First-principles data

According to r2SCAN+rVV10, the (011) Sr3NiZn2 surface in Pnma (non-spin-polarized) has a surface energy of 0.7 J/m². According to r2SCAN, the (01-12) ScNbNi2Sn2 surface in R3m (non-spin-polarized) has a surface energy of 1.8 J/m².